At the HSE06-D3(BJ)//r2SCAN+rVV10 level, the etch step (*Si)(*SiF)2SiF + H2O(g) + H2O(g) → (*Si)(*SiF)2Si(OH) + HF(g) + H2O(g) (H2O replacing F, with a second H2O as the proton's relay) on F-terminated Si(110) (one F per surface Si atom) (simulation box with 1.25 nm² in-plane area) (remark: not checked against measurements) shows an energy change on co-adsorbing the two unreacted molecules (negative means bound) of -0.98 eV, an energy of reaction for infinitely separated reactants and products of 0.16 eV, an energy change on forming the adsorbed products from the separated reactants of -0.21 eV and an energy cost of releasing both volatile products from the surface into the gas phase of 0.36 eV.
According to HSE06-D3(BJ)//r2SCAN+rVV10 with a ωB97M-V cluster correction, the etch step (*O)SiF3 + HCl(g) + H2O(g) → *OH + H2O(g) + SiClF3(g) (HCl breaking the last Si-O back bond, with H2O as the proton's relay; once the site has reacted with 1 HF) on hydroxylated (0001) surface of α-quartz SiO$_2$ with 9.7 geminal Si-OH groups per nm² (simulation box with 1.44 nm² in-plane area) (remark: not checked against measurements; a proton is already shared or passed in the adsorbed state) has an energy change on co-adsorbing the two unreacted molecules (negative means bound) of -0.85 eV.
According to r2SCAN+rVV10, the etch step (*Ge)(*GeH)2GeF + HF(g) + H2O(g) → (*Ge)(*GeH)GeF2 + *GeH2 + H2O(g) (HF breaking the Ge-Ge chain bond, with H2O as the proton's relay) on Ge(110), with one H on each top Ge atom (1.36 nm² cell) (remark: not checked against measurements) has an energy change on co-adsorbing the two unreacted molecules (negative means bound) of -0.97 eV, an energy of reaction for infinitely separated reactants and products of 0.39 eV, an energy change on forming the adsorbed products from the separated reactants of 0.06 eV and a desorption energy E$_{des}$ of the volatile product of 0.33 eV.
According to r2SCAN+rVV10, the etch step (*GeH)(*Si)2SiF + HF(g) + H2O(g) → (*Si)2SiF2 + *GeH2 + H2O(g) (HF breaking the Si-Ge dimer bond, with H2O as the proton's relay) on H/Si$_{0.5}$Ge$_{0.5}$(100)-(2×1) at a coverage of one H on each dimer atom (attack on the 2.46 Å bond of Si, initial distances to F, Si, Si and Ge of 1.62, 2.35, 2.36 and 2.46 Å respectively, 1.22 nm² slab cell) (remark: not checked against measurements; one random arrangement of the alloy) has an energy change on co-adsorbing the two unreacted molecules (negative means bound) of -0.87 eV, an energy of reaction for infinitely separated reactants and products of -1.51 eV, an energy change on forming the adsorbed products from the separated reactants of -1.73 eV and a desorption energy E$_{des}$ of the volatile product of 0.22 eV.
According to rev-vdW-DF2//r2SCAN+rVV10, the etch step (*N)3SiF + HF(g) + NH3(g) → (*N)2SiF2 + *NH + NH3(g) (HF breaking the Si-N back bond, with NH3 as the proton's relay) on amorphous Si$_3$N$_4$ substrate covered with NH$_2$ at 4.3 per nm² and NH at 4.3 per nm² (Si site with initial bond lengths Si-F 1.61 Å and Si-N 1.74, 1.74, 1.75 Å, breaking the 1.74 Å bond, 1.16 nm² cell) (remark: not checked against measurements; one patch of a glass that a learned potential made; one site of one small amorphous model; the surface is metastable, as it has a lower form) has an energy change on co-adsorbing the two unreacted molecules (negative means bound) of -1.39 eV.
At the rev-vdW-DF2//r2SCAN+rVV10 level, the etch step *Al + *OH + HF(g) + NH3(g) → *Al-F + H2O(g) + NH3(g) (HF turning OH into H2O, with NH3 as the proton's relay) on OH-terminated α-Al$_2$O$_3$(0001) (hydroxylated, 15.3 bridging groups per nm²) (periodic surface cell, 1.37 nm² in area) (remark: not checked against measurements) shows a total co-adsorption energy of the two molecules in the initial state, negative for binding of -1.26 eV and an overall reaction energy at the most favorable site found, separated reactants to separated products of -0.70 eV.
At the HSE06-D3(BJ)//r2SCAN+rVV10 level, the etch step *Hf + *NH2 + HF(g) + H2O(g) → *Hf-F + H2O(g) + NH3(g) (HF turning NH2 into NH3, with H2O as the proton's relay) on aminated monoclinic HfO2(001), with 3.8 bridging NH2 and 3.8 bridging OH per nm² (1.06 nm² cell) (remark: not checked against measurements; the surface is metastable, as it has a lower form) shows a total co-adsorption energy of the two molecules in the initial state, negative for binding of -1.04 eV, a reaction energy at infinite separation of both reactants and products of -0.21 eV, an overall reaction energy at the most favorable site found, separated reactants to separated products of -0.94 eV and an energy of the adsorbed product state with respect to the separated reactants of -1.97 eV.
According to RPBE//r2SCAN+rVV10, the etch step *Ga + *OH + HF(g) + H2O(g) → *Ga-F + H2O(g) + H2O(g) (HF turning OH into H2O, with H2O as the proton's relay) on OH- and H-covered (10$\bar{1}$0) face of GaN (one OH on each topmost gallium, one H on each topmost nitrogen) (simulation box with 0.99 nm² in-plane area) (remark: not checked against measurements) has an energy change on co-adsorbing the two unreacted molecules (negative means bound) of -0.57 eV, an energy of reaction for infinitely separated reactants and products of -0.33 eV, a ΔE$_{rxn}$ (separated reactants → separated products, best site found) of -0.33 eV, an energy change on forming the adsorbed products from the separated reactants of -0.40 eV and an energy cost of releasing both volatile products from the surface into the gas phase of 0.07 eV.
At the HSE06-D3(BJ)//r2SCAN+rVV10 level, the etch step (*NH)(*O)SiF2 + HF(g) + HF(g) → (*O)SiF3···*NH2 + HF(g) (HF adding across the Si-N back bond, with a second HF as the proton's relay; once the site has reacted with 1 HF) on amorphous Si$_2$N$_2$O surface with 1.7 NH$_2$/nm², 3.4 OH/nm² and 3.4 NH/nm² (initial-state bond distances at the Si site: 1.58 and 1.60 Å to F, 1.62 Å to O, 1.68 Å to N, surface cell of 1.18 nm²) (remark: not checked against measurements; one patch of a glass that a learned potential made; one site of one small amorphous model; the surface is metastable, as it has a lower form) shows an energy change on co-adsorbing the two unreacted molecules (negative means bound) of -1.18 eV and a ΔE$_{rxn}$ (separated reactants → separated products, best site found) of -0.41 eV.